Calculated properties

Calculations on a (100) slab of HfZr₅N₅ in #12 (4.8 Å slab) with r²SCAN+SOC yield a surface energy of 2.98 J/m2.

With r²SCAN, we obtain for a (001) slab of KGaH₂ in #63 (13.5 Å slab) an electron affinity of 2.51 eV.

Calculations on the neutral molybdenum vacancy (site 3 of 3) in Mo₃Co₂PtAl₂ in #6 (32-atom host supercell) with r²SCAN (remark: doubtful: the cells may be in different spin or electronic states, so their differences needn't come from the stated change) yield a density of states within about 0.4 eV of the Fermi level of 0.689 states/eV per atom and a net spin moment of the cell of 15.23 μB.

With r²SCAN, we obtain for a neutral Rh-on-Mg antisite in MgHfRh4Zn2 in P4/mmm (32-atom cell) a mean outward shift of the defect site's first shell of neighbours of -0.018 Å and a largest shift of a host atom of 0.019 Å.

Calculations on a (112̄0) slab of Mg₂Cd₃S₅ in #166 (7.5 Å slab) with PBEsol+D3(BJ) yield a calculated smallest direct gap of 0.743 eV.

Calculations on a neutral Ru vacancy (site 2 of 3) in MnRu5Al4 in P4/mmm (40-atom cell, from the pure elements) with r²SCAN (remark: doubtful) yield a formation energy of 2.08 eV.

With N12, we obtain for the neutral scandium vacancy (next to 6 Ga, 2 In and 6 Sc) in Sc₆InGa₅ in #71 (24-atom host supercell, chemical potentials taken from the elemental phases) (remark: doubtful: it includes the strain energy of another functional's geometry) a formation energy of 1.26 eV.

With LDA, we obtain for a (110) slab of CdPo in #216 (14.2 Å slab) (remark: doubtful: it includes the strain energy of another functional's geometry) a surface energy of 0.29 J/m2.